Calculated properties

Within optPBE-vdW, Al2SiO5 (space group Pnnm) (+3.6% shear strain between [100] and [001]) (remark: doubtful: the differences between the cells may be largely numerical noise or rounding) is found to have a me* of 0.47 m_0.
FeCoPBr (space group Pmm2, orthorhombic) was studied in r²SCAN, where its calculated band gap equals 0.00 eV.
TaFeB2 (space group Pnma, orthorhombic) was studied in PET-OMat-S (machine-learned potential), where its E_f equals -0.59 eV per atom.
Cd5SeTe4 (space group I-4m2, tetragonal) was studied in CAM-B3LYP, where its C33 equals 57.86 GPa, its C44 equals 24.11 GPa, its Poisson's ratio (Voigt–Reuss–Hill average) equals 0.323, its longitudinal wave velocity of the polycrystalline aggregate equals 3.457 km s⁻¹, its isotropic aggregate VS equals 1.768 km s⁻¹ and its elastic Debye temperature θD equals 181.9 K.